Computed values

According to r²SCAN, a (010)-oriented surface of BaVN2 in Cmce (top layer Ba, then N) has a work function of 1.99 eV.
At the HSE level, a (001)-oriented surface of Ba2AgTeO6 in I4/m (top layer half a plane of Ba, then O, from the bulk band edges) shows an E_vac − E_CBM of 2.80 eV.
According to r²SCAN with HSE06 band edges, a P antisite on the Ga site in CuPt-ordered Ga2AsP (site 3a at 0 0 0, in the growth that favours it most) has an E_form (E_F at midgap) of 2.31 eV.
According to HSE, a F atom occupying an O lattice site complexed with an O-site vacancy in rutile SnO2 in P4_2/mnm has a binding energy ((F_O-V_O)^3+ formed from F_O^1+ + V_O^2+, energy cost of separating the pair) of -0.55 eV and a binding energy ((F_O-V_O)^1+ formed from F_O^1+ + V_O^0, energy cost of separating the pair) of 0.36 eV.
At the r²SCAN level, a C atom occupying a N lattice site complexed with an O atom occupying a N lattice site in beta-Si3N4 shows a ΔE relative to the closest pair (lowest found, q = 0, d = 4.03 Å) of 0.35 eV.
At the r²SCAN level, a neutral Ta vacancy in TaPt9In2 in P4/mmm (Ta-rich) shows a formation energy before geometry optimization of 4.02 eV and a ΔM_net of 0.0 μB.
At the r²SCAN with HSE06 band edges level, a Sn-site vacancy in Ruddlesden–Popper Ba3Sn2O7 shows an unpaired-electron count n_unp at a net charge of -4 of 0.00.
At the r²SCAN with HSE06 band edges level, the Co interstitial in beta-Ga2O3 in C2/m (remark: further charges may be stable) shows a (4+/3+) CTL above the VBM of 0.81 eV, a (4+/3+) CTL below the CBM of 3.37 eV, a (3+/2+) CTL above the VBM of 1.60 eV, a (3+/2+) CTL below the CBM of 2.58 eV, a (2+/1+) CTL above the VBM of 2.66 eV and a (2+/1+) CTL below the CBM of 1.52 eV.